Calculated properties

| formula | space group | method | average volume per atom [Å³/atom] |
|---|---|---|---|
| Tl3InAt4 | I4/mmm | r2SCAN+rVV10 | 43.6 |